Simulation summary

r2SCAN+rVV10 gives an yttrium oxide (110)/rhombohedral germanium telluride (11-20) junction a work of separation of 0.816 J/m², a shortest distance across of 1.84 Å and an interface dipole of -1.92 eV.
DFT-r2SCAN predicts that V2NiBe2Si (Cmcm) has a magnetic moment of 0.0 μB per atom.
r2SCAN+rVV10 gives a zinc selenide (110)/lead telluride (110) junction a work of separation of 0.297 J/m², a shortest distance across of 2.71 Å and an interface dipole of 0.478 eV.
r2SCAN+rVV10 with HSE06 band edges predicts that Ga7Te10(01-12) covered by platinum(111) (remark: this method failed a lab check: a barrier's change between two metals on one substrate) has an electron barrier of 0.883 eV and a hole barrier of 0.604 eV.
DFT-PBEsol gives Sc3Hf3BeGe2 (P-62m) a bulk modulus of 99 GPa.
r2SCAN+rVV10 predicts that a tetragonal germanium dioxide (110)/cubic cadmium sulfide (110) junction has a work of separation of 0.412 J/m², a shortest distance across of 2.36 Å and an interface dipole of 0.375 eV.
r2SCAN with HSE06 band edges predicts that Pt3Al on amorphous silica (remark: a learned potential made the glass; doubtful) has a hole barrier of 4.39 eV.
r2SCAN+rVV10 with HSE06 band edges predicts that Fm-3m NaI(110) on Pa-3 RuTe2(110), fit 2 has a valence offset (film less substrate) of -1.45 eV and a conduction offset (film less substrate) of 2.32 eV.
HSE06 with spin-orbit coupling where it matters, at 300 K predicts that SrCdPF (P4/nmm) has a density-of-states mass of the holes in HSE06 of 2.24 mₑ.
DFT-r2SCAN predicts that Ti2Si (P6_222) has a formation energy of -0.7 eV per atom.
r2SCAN+rVV10 gives a hafnium(0001)/cubic carbon(111) junction, coincidence cell 3 a shortest distance across of 2.21 Å.
r2SCAN+rVV10 with HSE06 band edges predicts that monolayer HfS2 on TaS2 (remark: this method failed a lab check: a barrier's change between two contacts, against spectra) has an electron barrier of 1.18 eV and a hole barrier of 0.875 eV.
r2SCAN+rVV10 predicts that R-3m PtCoO2(0001) on Im-3m Nb(100), fit 3 has a work of separation of 6.42 J/m², a shortest distance across of 2.54 Å and a contact potential of 1.85 eV.
r2SCAN+rVV10 predicts that a rubidium fluoride (100)/RbNdS2(10-11) junction has a work of separation of 0.248 J/m², a shortest distance across of 2.61 Å and an interface dipole of 0.123 eV.
r2SCAN+rVV10 predicts that Sc3InO (P6_3/mmc) has a work of adhesion to Mg(0001) by r2SCAN+rVV10 of 1.91 J/m² and a wetting ratio with Mg(0001) by r2SCAN+rVV10 of 1.35.
r2SCAN+rVV10 with HSE06 band edges predicts that a strontium fluoride (111)/hexagonal copper(I) iodide (10-10) junction has a valence offset (film less substrate) of -4.67 eV and a conduction offset (film less substrate) of 1.81 eV.
r2SCAN+rVV10 gives a niobium carbide (100)/calcium oxide (100) junction (remark: this method failed a lab check: work of separation) a work of separation of 0.746 J/m².
r2SCAN with HSE06 band edges predicts that the titanium nitride/In2AsP(001) interface (remark: this method failed a lab check: a barrier's change between two contacts on one III–V crystal; this method failed a lab check: a barrier's change between two nitrides or other such compounds on Si or Ge) has an electron barrier of -0.0900 eV and a hole barrier of 0.841 eV.
r2SCAN+rVV10 predicts that P63mc ZnO(11-20) on Pca21 HfO2(210), fit 3 has a work of separation of 1.63 J/m², a shortest distance across of 1.96 Å and an interface dipole of -0.362 eV.
r2SCAN+rVV10 with HSE06 band edges gives a Ca3PN(100)/Ca4P2O(001) junction, coincidence cell 2 a valence offset (film less substrate) of 1.60 eV and a conduction offset (film less substrate) of 1.18 eV.
r2SCAN+rVV10 gives a gold(100)/cesium bromide (110) junction, coincidence cell 2 (remark: this method failed a lab check: work of separation) a work of separation of 0.508 J/m².
r2SCAN+rVV10 with HSE06 band edges predicts that barium zirconate (100) covered by YPt3(100) (remark: this method failed a lab check: a barrier's change between two metals on one substrate) has an electron barrier of 1.17 eV and a hole barrier of 3.51 eV.
r2SCAN+rVV10 with HSE06 band edges gives a monoclinic bismuth vanadate (010)/triclinic HZO(001) [baddeleyite (001)] junction a valence offset (film less substrate) of 0.611 eV and a conduction offset (film less substrate) of -1.62 eV.
r2SCAN+rVV10 gives a magnesium fluoride (100)/hafnium silicate (110) junction, coincidence cell 2 a work of separation of 1.93 J/m², a shortest distance across of 2.01 Å and an interface dipole of -0.313 eV.